| crystal | case | method | remark | ⁹¹Zr nuclear quadrupole coupling constant (NQCC) [MHz] | asymmetry parameter η |
|---|---|---|---|---|---|
| m-zirconia | Nb$_\text{Zr}$–O$_\text{i}$ pair, charge -2, spin 1/2, about C1 symmetry, nucleus: Zr with 8 O at 2.08 to 2.52 Å, 3.39 Å from the atom with the most spin | HSE06 | not checked against measurements | 36.6 | 0.41 |